Computed values

germanium monosulfide (GeS) in P6<sub>3</sub>mc, hexagonal was studied in optB86b-vdW, where its crystallographic density D<sub>x</sub> equals 4.04 g cm⁻³ and its E<sub>compound</sub> − E<sub>competing</sub> phases equals 31 meV atom⁻¹. In the lab, GeS (amorphous) shows a density of 3.31 g/cm³ (freshly precipitated powder).

the NaAgBeGeO<sub>4</sub>(010) surface in Pc, monoclinic was studied in DFT (r2SCAN), where its surface energy per unit area equals 0.5 J m⁻².